First-principles data

With r2SCAN, we obtain for Au2ZrGa (I4/mmm, no. 139) an energy width ΔE of the hyperbolic window of 0.00 eV and an avg. Im ε_inter for λ from 800 to 2500 nm of 35.

With r2SCAN, we obtain for HfTiMo14 (Cmmm) an energy width ΔE of the hyperbolic window of 0.00 eV and an avg. Im ε_inter for λ from 800 to 2500 nm of 43.

Calculations on Y3Mg3IrZn2 (P-62m, no. 189) with r2SCAN yield an energy width ΔE of the hyperbolic window of 0.00 eV and an avg. Im ε_inter for λ from 800 to 2500 nm of 33.

With r²SCAN+rVV10, we obtain for NiPdTe6 (R-3, no. 148) an energy width ΔE of the hyperbolic window of 0.00 eV and an avg. Im ε_inter for λ from 800 to 2500 nm of 70.

Calculations on In8Ga6Sn (R-3) with r2SCAN yield an energy width ΔE of the hyperbolic window of 0.00 eV and an avg. Im ε_inter for λ from 800 to 2500 nm of 101.

With r2SCAN, we obtain for ordered PdIn0.75Ga0.25 (P4/mmm, no. 123) an energy width ΔE of the hyperbolic window of 0.00 eV and an avg. Im ε_inter for λ from 800 to 2500 nm of 9.0.

With r²SCAN+rVV10, we obtain for Sc2InTe4 (Cmcm) an energy width ΔE of the hyperbolic window of 0.13 eV and an avg. Im ε_inter for λ from 800 to 2500 nm of 6.4.

Calculations on LaAgAl (C2/m, no. 12) with r2SCAN yield an energy width ΔE of the hyperbolic window of 0.00 eV and an avg. Im ε_inter for λ from 800 to 2500 nm of 30.

Calculations on Sr3IrIn (Pmmn, no. 59) with r2SCAN yield an energy width ΔE of the hyperbolic window of 0.00 eV and an avg. Im ε_inter for λ from 800 to 2500 nm of 25.

With r2SCAN, we obtain for YAuZnGa2 (I-4m2, no. 119) an energy width ΔE of the hyperbolic window of 0.00 eV and an avg. Im ε_inter for λ from 800 to 2500 nm of 21.

With r2SCAN, we obtain for RbAu2In2 (C2/m) an energy width ΔE of the hyperbolic window of 0.00 eV and an avg. Im ε_inter for λ from 800 to 2500 nm of 33.

With r2SCAN, we obtain for La2ScPd4Ga3 (P-4m2, no. 115) an energy width ΔE of the hyperbolic window of 0.00 eV and an avg. Im ε_inter for λ from 800 to 2500 nm of 41.

With r2SCAN, we obtain for Y3Mg3Rh2Pt (P-62m, no. 189) an energy width ΔE of the hyperbolic window of 0.00 eV and an avg. Im ε_inter for λ from 800 to 2500 nm of 43.

Calculations on ZrFe4B (P6/mmm, no. 191) with r2SCAN yield an energy width ΔE of the hyperbolic window of 0.00 eV and an avg. Im ε_inter for λ from 800 to 2500 nm of 46.

Calculations on Au6GaSi (P-1) with r2SCAN yield an energy width ΔE of the hyperbolic window of 0.00 eV and an avg. Im ε_inter for λ from 800 to 2500 nm of 60.

Calculations on Ca3Ta3NbN8 (R-3m) with r2SCAN yield an energy width ΔE of the hyperbolic window of 0.04 eV and an avg. Im ε_inter for λ from 800 to 2500 nm of 4.3.